First-principles data

the gas-phase reaction BH2Me → BH2 + Me was studied in a collision-limit estimate on ωB97M-V//PBE0-D3(BJ) (remark: not checked against measurements), where its log10 of an upper bound on the high-pressure rate constant in s⁻¹ (200 °C) equals -32.1, its log10 of an upper bound on the high-pressure rate constant in s⁻¹ (300 °C) equals -23.4 and its log10 of an upper bound on the high-pressure rate constant in s⁻¹ (400 °C) equals -17.3. Within r2SCAN+rVV10, HfCl4 over W(110) half covered by a (2×1) O adlayer in threefold hollows (coverage 0.88 per nm², reacted: split into HfCl3 (on O and W) and Cl (on W), 1 Hf-Cl bond opened) (remark: not checked against measurements; other products may be lower) is found to have a reactive adsorption energy from the gas (negative if exothermic) of -2.46 eV. Within r2SCAN+rVV10, tetrakis(dimethylamido)titanium adsorbed on a full inhibitor layer of bis(dimethylamino)dimethylsilane (bound by SiMe2(NMe2)2 + H* → SiC4H12N* + C2H7N; 2.0 per nm²) on amorphous TiO2 with 4.1 OH/nm² (1.46 nm² periodic slab model) (remark: not checked against measurements; one patch of a glass that a learned potential made) is found to have a molecular adsorption energy (negative if bound) of -0.87 eV. Within HSE06-D3//r2SCAN+rVV10, MoO2Cl2 on clean Ge(100)-p(2×2) with buckled dimers (not dissociated, surface concentration 0.78E14 cm-2) (remark: the same calculation in r2SCAN+rVV10 missed its lab check) is found to have an adsorption energy (negative if bound) of -1.65 eV. Within HSE06 on r2SCAN+rVV10 geometries, non-polar orthorhombic (Pbcn) HfO2 with La on 3.12% of the cation sites and Ta on 3.12% of the cation sites (stress-free, one quasi-random Hf30LaTaO64 cell) (remark: not checked against measurements) is found to have an energy relative to the polar Pca21 phase of -12.9 meV per formula unit. Tricarbonyl(trimethylenemethane)ruthenium adsorbed on a full inhibitor layer of N,N-dimethylaniline (bound by PhNMe2 → C8H10N* + ½ H2; 1.9 per nm²), less one molecule per cell, on bare Ru(0001) slab (1.57 nm² supercell, gas pressure 10 Pa) was studied in transition-state theory on rev-vdW-DF2//r2SCAN+rVV10 (remark: not checked against measurements; with estimated vibrations), where its log10 of the equilibrium fractional coverage by the intact molecule, ignoring reactions (250 °C) equals -6.8. The etch step (*O)3SiF + ClF3(g) → (*O)2SiF2 + *OClF2 (ClF3 breaking the Si-O back bond) on (101)-oriented SiO2 in the alpha-cristobalite phase with 4.9 surface F atoms per nm² (lateral cell size: 1.63 nm²) was studied in r2SCAN+rVV10 (remark: other bonds change too), where its zero-point correction to the reaction energy (from the separated reactants to the product) equals 0.03 eV. Within r2SCAN+rVV10, polar o-HfO2 with 6.25% of the cations replaced by Mn and 3.12% of the O sites left vacant as compensation (zero stress, one Hf30Mn2O62 special quasirandom structure (SQS)) is found to have a mean static permittivity (at fixed strain) of 20.6, a static permittivity along the long axis a (at fixed strain) of 18.5, a static permittivity along b (at fixed strain) of 21.4 and a static permittivity along the polar axis c (at fixed strain) of 22.0. initially bare AlN(10-10), after adsorbing 9.7 HBr per nm² (0.93 nm² cell) was studied in r2SCAN+rVV10 (remark: a rebuilt layer, which a real surface needn't reach), where its mean Bader charge (added H bonded to 1 N) equals 0.40 e and its mean H-N bond length (added H bonded to 1 N) equals 1.026 Å. a regular O atom (as a self-trapping site) near the interface of amorphous HfO2 on amorphous In3GaZn2O8 (5.3 Å into the amorphous HfO2 from interface 2, at a site bonded to 2 Hf, Fermi level at the VBM of amorphous In3GaZn2O8) was studied in r2SCAN (remark: one site in one model; not checked against measurements), where its formation energy from the neutral site as built (charge 0) equals 0.00 eV. An O atom (in C2F3O2; bonded to C, and to Si of the surface; one of 2 alike) of reacted CF3COOH (split into C2F3O2 (on Si) and H (on Si)) on unpassivated silicon (100) in the p(2×2) tilted-dimer structure (adsorbed at an areal density of 0.85/nm²) was studied in r2SCAN ΔSCF on r2SCAN+rVV10 geometries (remark: not checked against measurements; other products may be lower), where its core-level O 1s binding-energy shift (relative to O bonded to C in gaseous CF3COOH) equals -3.17 eV, its initial-state part of the O 1s shift (relative to O bonded to C in gaseous CF3COOH) equals -0.04 eV and its final-state (screening) part of the O 1s shift (relative to O bonded to C in gaseous CF3COOH) equals -3.13 eV. Within r2SCAN with half a core hole, an O atom (neighbours Ga at 1.90 Å (which has 5 O), In at 2.01 Å (5 O), In at 2.07 Å (6 O)) in amorphous InGaZnO_x (In/Ga/Zn molar ratio 4/1/1) (melt-quench model no. 3, without defects, 1 eV smearing, energy calibration from the experimental ZnO peak position) (remark: not checked against measurements; a learned potential made the glass) is found to have a peak cross-section of the O K-edge absorption (1st of 3 peaks) of 1.14 Mb, a peak cross-section of the O K-edge absorption (2nd of 3 peaks) of 0.89 Mb and a peak cross-section of the O K-edge absorption (3rd of 3 peaks) of 0.49 Mb. Within PBE0-D3(BJ)//ωB97X-D3(BJ), the gas-phase ion-pair formation e⁻ + Fe(C4H6)(CO)3 → Fe(CO)3⁻ + 1,3-C4H6⁺ + e⁻ (ligand: butadiene) (remark: not checked against measurements; the double hybrid and the other functionals disagree; a ground state's spin is unsure) is found to have a thermochemical threshold energy at 0 K of 9.39 eV. gaseous SnF3(OH) (name: trifluoro(hydroxo)tin) was studied in PBE0-D3(BJ)//ωB97X-D3(BJ) (remark: not checked against measurements), where its vertical ionization energy equals 13.01 eV, its adiabatic ionization energy equals 11.98 eV, its vertical electron affinity equals 1.17 eV, its adiabatic electron affinity equals 2.11 eV and its anion vertical detachment energy equals 3.71 eV. Within r2SCAN on r2SCAN+rVV10 geometries, a C atom (bonded to H, 2 C and Hf; one of 10 alike) of intact adsorbed HfCp2Cl2 on Cu(111) (clean surface) (adsorbed at an areal density of 1.14/nm²) is found to have a Bader charge of C (ground state) of -0.26 e, a Bader charge of C (with the core hole, counting its charge) of -1.30 e, an adsorbate's gain of Bader electrons with the core hole (which overstates the charge transfer) of 0.62 and a range of the initial-state C 1s shifts over the like atoms (highest less lowest) of 0.23 eV. interstitial-type O defect near the boundary of non-crystalline HfO2 on non-crystalline SiO2 (amorphous SiO2 side of interface 2, depth 0.7 Å, bound to 1 Hf and 1 Si in the 0 charge state, 2 Hf and 1 Si in the -2 state) was studied in HSE06 (remark: one site in one model; the defect moves or rebonds away from this site; its depth differs with its charge; this method missed its lab check; includes rebonding), where its mass-weighted displacement ΔQ between the charge states (0/-2) equals 21.4 amu^½ Å. Brittle cleavage parallel to the (310) crystallographic plane of RuAl (space group Pm-3m) (cleaved between atomic layers 0.94 Å apart, each surface terminated by both Ru and Al) was studied in RPBE on rescaled r2SCAN geometries (remark: not checked against measurements; may be of another magnetic state), where its relaxed work of separation (both faces together, in the 1×1 cell) equals 4.65 J/m², its rigid work of separation (both faces together, unrelaxed) equals 5.08 J/m² and its peak traction (in rigid separation, estimated at r2SCAN's peak opening) equals 31.0 GPa. the gas-phase reaction YCp2(NHtBu) → YCp2 + NHtBu was studied in PBE0-D3(BJ) (remark: not checked against measurements), where its bond dissociation enthalpy at 298 K equals 370.9 kJ/mol and its reaction entropy at 298 K and 1 bar equals 197 J/(mol K). the reaction Si(CH3)(OCH(CH2N(CH3)2)(CH3))* → SiOCH(CH2N(CH3)2)(CH3)* + CH3* on Ni(111) was studied in RPBE//rev-vdW-DF2 (remark: not checked against measurements), where its reaction energy (each species adsorbed separately) equals 0.37 eV. An O atom (bonded to 1 In and 3 Zn; 2.95 Å from the defect) at an O vacancy holding one H (charge +1; as H on metal; the missing O was bonded to 1 In and 3 Zn; nearest metals Zn at 1.7 Å, In at 2.1 Å, Zn at 2.2 Å, Zn at 2.5 Å and Zn at 3.1 Å) in amorphous In-Zn oxide (In:Zn = 1:3) was studied in LAK on r2SCAN geometries (remark: such values missed their lab check; a learned potential made the glass), where its quadrupole coupling C_Q of ¹⁷O equals 4.84 MHz. Within r2SCAN, a self-supporting film (orientation (0001), thickness 1.51 nm) of Os (space group P6_3/mmc) (7 ML, T = 300 K, I ∥ [11-20], atomic-sphere projection) is found to have a share of the ballistic conductance (layer 1 from the top) of 18.9 %, a share of the ballistic conductance (layer 2 from the top) of 11.3 %, a share of the ballistic conductance (layer 3 from the top) of 12.7 % and a share of the ballistic conductance (layer 4 from the top) of 14.2 %. Pt on Zn's site in wurtzite ZnO (space group P63mc) (charge +1, spin 1/2, about Cs symmetry, nucleus: O with 4 Zn at 1.98 to 1.99 Å, 3.4 Å from the atom with the most spin) was studied in DD-PBE0 on HSE06 geometries, where its isotropic ¹⁷O hyperfine coupling a equals -11.7 MHz, its axial ¹⁷O hyperfine coupling b (A∥ = a + 2b) equals -2.40 MHz, its quadrupole coupling eQVzz/h of ¹⁷O equals 0.49 MHz and its net spin on the atom (in its Voronoi cell) equals 0.018 electrons. the gas-phase dissociation AlMe2(Me-amd)⁻ → AlMe2⁻ + Me-amd (Me-amd: N,N'-dimethylacetamidinato) was studied in ωB97M-V//ωB97X-D3(BJ) (remark: not checked against measurements; the ion is at best metastable; a dipole-bound anion wouldn't show in this basis), where its dissociation energy at 0 K equals 3.56 eV. A free-standing 1.35 nm diameter [110] nanowire of CuAl2 (space group I4/mcm) (84 atoms per repeat, as Al56Cu28) was studied in r2SCAN, where its mean change in bond length on relaxing from the ideal cut equals -0.8 % and its largest distance between nuclei across the wire equals 12.5 Å. Within harmonic transition-state theory on optB88-vdW//rev-vdW-DF2, the elementary step SiH3Br* + * → SiH3* + Br* on tetragonal MoSi2(112) with Si termination (remark: the same calculation in rev-vdW-DF2 missed its lab check on barriers) is found to have a log10 of the forward rate constant in s⁻¹ (200 °C) of 8.7, a log10 of the forward rate constant in s⁻¹ (300 °C) of 9.3, a log10 of the forward rate constant in s⁻¹ (400 °C) of 9.6, a log10 of the backward rate constant in s⁻¹ (300 °C, per site at unit coverages) of -1.6 and a log10 of the reaction probability per collision from the gas (300 °C) of -2.4. Within r2SCAN+rVV10 with HSE06 band edges, carbon replacing selenium (C_{Se}) in orthorhombic GeSe is found to have a zero phonon line (electron capture at charge 0) of 1.09 eV and a relaxation energy (electron capture at charge 0) of 1.15 eV. Tungsten replacing indium neighboring carbon replacing oxygen (W_{In}–C_{O}) in bixbyite In2O3 (space group Ia-3) (charge +1, C1 symmetry, local vibrational mode: the highest of 2, mainly a stretch of W-C) was studied in r2SCAN (remark: its lab check passed, but had no case like this), where its harmonic wavenumber equals 1001 cm-1 and its harmonic wavenumber (¹³C in place of ¹²C at the defect's C) equals 965 cm-1. Within rev-vdW-DF2, an adlayer of SiCl on the Si termination of NbSi2(10-12) (periodic surface cell of 1.53 square nanometres) (remark: not checked against measurements) is found to have a mean formation energy per adsorbate (0.7 per nm², against SiH4(g), HCl(g) and H2(g)) of -1.68 eV, a mean formation energy per adsorbate (2.6 per nm², against SiH4(g), HCl(g) and H2(g)) of -1.72 eV, a mean formation energy per adsorbate (3.9 per nm², against SiH4(g), HCl(g) and H2(g)) of -1.70 eV, a mean formation energy per adsorbate (7.8 per nm², against SiH4(g), HCl(g) and H2(g)) of -1.38 eV and a mean formation energy per adsorbate (8.5 per nm², against SiH4(g), HCl(g) and H2(g)) of -1.31 eV. Within PBEsol, LaGeI (space group P-3m1) (r2SCAN lattice parameters and atomic positions) (remark: without dispersion, so weakly bound layers or chains may lie too far apart) is found to have a ballistic conductance per area (across the (0001) plane) of 0.0292 ×10¹⁵ S/m², a ballistic conductance per area (across the (10-10) plane) of 0.246 ×10¹⁵ S/m², a ballistic conductance per area (across the (11-20) plane) of 0.257 ×10¹⁵ S/m² and a ballistic conductance per area (across the (10-11) plane) of 0.235 ×10¹⁵ S/m². Within PBE0-D3(BJ) on r2SCAN+rVV10 geometries, the reaction Si-H + NH3 → Si-NH2 + H2 of one molecule with one Si-H bond in amorphous SiCN:H dielectric whose H atomic fraction is 21% (represented by Si46N32C26H28) (at one Si–H bond of length 1.49 Å chosen for a low saddle-point energy, with nearest neighbours 1 H and 3 N for the attacked atom and 1 Si for the leaving atom) (remark: the glass is a bond-switching model; this glass's gap and easiest reactions may be those of defects) is found to have a calculated gap of the cell at Γ (before the molecule comes) of 3.19 eV, a calculated gap of the cell at Γ (with the molecule beside it, before it reacts) of 3.22 eV and a calculated gap of the cell at Γ (in the product) of 3.17 eV. the gas-phase dissociation BCl(NH2)⁻ → BCl + NH2⁻ was studied in ωB97M-V//ωB97X-D3(BJ) (remark: not checked against measurements), where its dissociation energy at 0 K equals 4.07 eV. Within RPBE on rescaled r2SCAN geometries, the bound F–vacancy pair, with the vacancy on the Al site, in ScAl (space group Pm-3m) (remark: not checked against measurements) is found to have a log10 of the vacancies per host atom needed to trap half of the F (100 °C) of -17.0, a log10 of the vacancies per host atom needed to trap half of the F (400 °C) of -9.5 and a log10 of the vacancies per host atom needed to trap half of the F (800 °C) of -6.1.